Computed values

r2SCAN+U gives Mo3O5 (P-1, no. 2) a net spin moment of 0.00 μB/atom.
r2SCAN+U predicts that YCoMnF7 (Pnma, no. 62) has a net spin moment of 0.20 μB/atom.
r2SCANh predicts that GaTi2TaO8 (Pc) has a net spin moment of 0.00 μB/atom.
DFT-r2SCAN predicts that CaAlO2 (P-1, no. 2) (remark: the magnetic order is undecided) has a net spin moment of 0.01 μB/atom.
DFT-r2SCAN predicts that NiSi9 (Cmcm, no. 63) has a net spin moment of 0.00 μB/atom.
DFT-r2SCAN gives Au4ZrO4 (P2_1, no. 4) a net spin moment of 0.00 μB/atom.
DFT-r2SCAN gives Ta4Si3 (Pbcm, no. 57) a net spin moment of 0.00 μB/atom.
r2SCAN+rVV10 gives Zn2InCrS5 (P3m1, no. 156) (remark: the magnetic order is undecided) a net spin moment of 0.33 μB/atom.
DFT-r2SCAN predicts that K2Na3B3 (P4/mmm, no. 123) has a net spin moment of 0.00 μB/atom.
DFT-r2SCAN gives TiTc3O12 (Im-3m, no. 229) a net spin moment of 0.00 μB/atom.
DFT-r2SCAN gives Lu3Mn2Si3 (Cmcm, no. 63) a net spin moment of 0.00 μB/atom.
DFT-r2SCAN gives CaMn3O4 (I-42m) a net spin moment of 0.00 μB/atom.
DFT-r2SCAN gives Mn2Ni3Si3 (P2_1/m, no. 11) a net spin moment of 0.76 μB/atom.
DFT-r2SCAN predicts that K3OsNb2O9 (P-3m1, no. 164) has a net spin moment of 0.00 μB/atom.
DFT-r2SCAN predicts that Ba2SrAl2N4 (Pna2_1, no. 33) has a net spin moment of 0.00 μB/atom.
DFT-r2SCAN predicts that MgInSiN3 (C222_1, no. 20) has a net spin moment of 0.00 μB/atom.